Calculated properties

Formula; Space group; Method; Remark; Mixing energy relative to PbF3 and PbCl3 in the Fm-3m structure [meV atom⁻¹]
tetragonal Pb2ClF5; I4mm, #107; PET-MAD-S 1.6 (machine-learned potential); doubtful: the cell and its end members may not have kept one structure; 1.039